Computed values

* IrAl3 (111) surface in Pm-3m, cubic, 6.7 Å slab: DFT (r2SCAN) (remark: doubtful: it includes the strain energy of another functional's geometry) γ_surf 1.1 J m-2
* B3NP2 (100) surface in Imm2, orthorhombic, 4.5 Å slab: DFT-PBEsol γ_surf 1.7 J m-2
* theta-Al2O3 in C2/m, (100) surface, 5.8 Å film: PBE+D4 (remark: doubtful: it includes the strain energy of another functional's geometry) γ_surf 0.9 J m-2; vs expt.: Al2O3 (phase not stated): mean surface energy 0.9 J/m²
* PdSe2 in Pa-3, (001) surface, 12.7 Å film: DFT (LDA) (remark: doubtful: it includes the strain energy of another functional's geometry) γ_surf 0.5 J m-2
* B27 TiSi (001) surface, 5.0 Å slab: DFT (r2SCAN) (remark: doubtful: it includes the strain energy of another functional's geometry) γ_surf 2.5 J m-2
* MgZn5O6 (10-10) surface in P31m, trigonal, 9.9 Å slab: MACE-MPA-0 (machine-learned potential) γ_surf 0.9 J m-2
* HfPtSi (010) surface in Pnma, orthorhombic, 3.9 Å slab: DFT (r2SCAN) γ_surf 2.2 J m-2
* In2AlSb2As in Imm2, (010) surface, 19.9 Å film: DFT-PBEsol γ_surf 0.5 J m-2
* wurtzite InN (10-10) surface, 12.3 Å slab: DFT-PBE (remark: doubtful: it includes the strain energy of another functional's geometry) γ_surf 1.3 J m-2
* B2 PdCu (110) surface in Pm-3m, cubic, 10.5 Å slab: DFT (LDA) (remark: doubtful: it includes the strain energy of another functional's geometry) γ_surf 1.9 J m-2
* BN (110) surface in F-43m, cubic, 9.0 Å slab: MACE-MPA-0 (machine-learned potential) γ_surf 2.9 J m-2
* wurtzite MgTe (11-20) surface in P6_3mc, hexagonal, 11.4 Å slab: PET-OMAD-S (machine-learned potential) γ_surf 0.3 J m-2
* β-Ga2Se3 in Cc, (010) surface, 17.5 Å film: MACE-MPA-0 (machine-learned potential) γ_surf 0.3 J m-2
* zinc-blende AlAs (110) surface in F-43m, cubic, 18.1 Å slab: MACE-MPA-0 (machine-learned potential) γ_surf 0.7 J m-2
* Fe5Co2Ni3 (110) surface in P2/m, monoclinic, 4.3 Å slab: DFT-PBEsol γ_surf 2.6 J m-2
* SrCaTi2O6 in I-42m, (100) surface, 8.2 Å film: DFT (r2SCAN) (remark: doubtful: it includes the strain energy of another functional's geometry) γ_surf 1.1 J m-2